Computed values

ferroelectric orthorhombic HfO$_{2}$, complex of substitutional Y on the Hf site and substitutional Sr on the Hf site, charge 0, spin 1/2, about C1 symmetry, nucleus: Hf with 7 O at 2.02 to 2.25 Å, 4.39 Å from the atom with the most spin
functional: HSE
remark: a lower, rearranged state exists; the electron may be partly the host's own; the isotropic part lacks core polarization
smallest-magnitude principal value of the ¹⁷⁷Hf hyperfine tensor: 2.55 MHz
¹⁷⁷Hf principal hyperfine coupling constant (middle by magnitude): 2.70 MHz
largest-magnitude principal value of the ¹⁷⁷Hf hyperfine tensor: 10.0 MHz